triclinic RbCdSbBr3Cl3 in #1 (uniaxial [100] strain of +1.6%) was studied in hybrid DFT (HSE06), where its calculated direct gap Eg,dir equals 3.965 eV.

tetragonal NiCu2Si in #139 was studied in r2SCAN+rVV10, where its formation energy per atom equals -0.18 eV per atom.

Within hybrid DFT (HSE06), rhombohedral ordered GeS0.25Se0.25Te0.5 in #160 (at a pressure of 3 GPa) is found to have a calculated direct gap Eg,dir of 0.724 eV.

Within DFT (PBEsol), triclinic YInSiGeO7 in #1 is found to have a conduction-band effective mass of 0.40 m_0.

LaNi3Si in P4mm was studied in DFT (PBEsol), where its bulk resistivity × MFP, basal plane equals 12.83 10⁻¹⁶ Ω m², its c-axis resistivity scaling figure of merit (ρ0λ) equals 12.20 10⁻¹⁶ Ω m², its Poisson's ratio (Hill) equals 0.357, its isotropic aggregate VP equals 4.975 km s⁻¹, its aggregate shear-wave velocity VS equals 2.344 km s⁻¹ and its elastic Debye temperature θD equals 316.2 K.

Mg4InGaP2N8 in Pm was studied in DFT (r2SCAN), where its crystal density equals 4.131 g/cm3, its average nearest-neighbor distance ⟨dNN⟩ equals 1.797 Å, its lattice parameter a equals 5.150 Å, its unit-cell edge length b equals 6.295 Å, its c-axis lattice parameter equals 5.651 Å and its β (conventional cell) equals 90.11 deg.

orthorhombic Ba2Zn4Bi3P in #21 was studied in HSEsol, where its mean atomic volume equals 25.5 Å³/atom.

Within DFT (PBEsol), orthorhombic CaCu2O4 in #53 is found to have a bulk modulus B0 of 85 GPa.

tetragonal B7NP6 in #119 was studied in mTASK, where its hole eff. mass (directional harmonic avg.) equals 0.275 m_0.

Within DFT (r2SCAN), Al2NP in P3m1 (at 2.5 GPa) is found to have a lattice parameter a of 3.438 Å, a c-axis lattice parameter of 5.725 Å, a crystal density of 2.804 g/cm3, an average nearest-neighbor distance ⟨dNN⟩ of 2.011 Å, a shortest Al–neighbor distance in the first coordination shell of 1.885 Å and a first-shell Al bond distance (max.) of 2.042 Å.

tetragonal RbMgH2F in #123 was studied in DFT (PBEsol), where its frequency of the lowest Γ-point optical mode (negative values denote imaginary frequencies) equals 157.8 cm⁻¹, its ⟨ε∞⟩ equals 3.142, its long-wavelength index of refraction (isotropic average) equals 1.772 and its double refraction (ne − no) equals -0.101.

hexagonal IrPd in #187 was studied in HSE12, where its average DOS within approximately ±0.2 eV of the Fermi level equals 1.163 states/eV per atom, its mean Fermi velocity ⟨vF⟩ equals 3.998 10⁵ m/s, its Voigt–Reuss–Hill shear modulus equals 49.22 GPa, its E_Hill equals 139.6 GPa, its stiffness matrix element C11 equals 433.7 GPa and its stiffness matrix element C12 equals 261.9 GPa.

CdI2-type stannic selenide (ε_biax = +3% in the (0001) plane, all other strains zero) was studied in r2SCAN+D3(BJ), where its calculated Eg equals 0.81 eV. Experiment gives unstrained SnSe2 (P-3m1) a band gap of 1.02 eV.

Within SCAN+rVV10, tetragonal FeGa2S4 (iron thiogallate) in #111 (fixed FeGa2Se4 cell) is found to have a magnetic moment per atom of 0.57 μB per atom.

Within DFT (PBEsol), LaAuZn3 in I4mm (on the lattice of SrAuZn3) is found to have a c-axis resistivity scaling figure of merit (ρ0λ) of 15.42 10⁻¹⁶ Ω m².

CdNbIr2 in P4/mmm was studied in DFT (PBEsol) (remark: without LO-TO splitting), where its maximum zone-center phonon frequency (no LO-TO splitting) equals 226 cm⁻¹.

Within hybrid DFT (HSE06), tetragonal Ti2MoSn in #123 is found to have a bulk modulus B0 of 156 GPa.

AgHg2BTe4 in I-4 was studied in PET-OMat-S (machine-learned potential), where its bulk modulus B0 equals 42 GPa.

Within DFT (PBEsol), orthorhombic Ba2GaSi in #38 is found to have an average DOS within approximately ±0.2 eV of the Fermi level of 0.799 states/eV per atom, a mean Fermi velocity ⟨vF⟩ of 2.509 10⁵ m/s, a Voigt–Reuss–Hill shear modulus of 16.23 GPa, an E_Hill of 40.70 GPa, an unscreened plasma energy averaged over polarisation directions of 2.457 eV and an orientationally averaged ρλ figure of merit of 24.01 10⁻¹⁶ Ω m².

Within HISS, tetragonal AgMn2InTe4 in #121 is found to have a mean atomic volume of 33.2 Å³/atom.

Within DFT (PBEsol), orthorhombic MnPt5 in #65 (remark: without LO-TO splitting) is found to have a maximum zone-center phonon frequency (no LO-TO splitting) of 219 cm⁻¹.

rhombohedral ordered In0.25Ga0.75Te0.5Se0.5 in #160 ((0001)-plane biaxial strain: +0.5%) was studied in r2SCAN+D4, where its strain-induced change in total energy equals 0.416 meV atom⁻¹ and its mean in-plane stress (negative in compression) equals 0.459 GPa.

Within hybrid DFT (HSE06), tetragonal SrHfSb in #139 is found to have a bulk modulus B0 of 45 GPa.

rhombohedral LiBiS2 in #166 was studied in WC, where its formation energy per atom equals -0.61 eV per atom.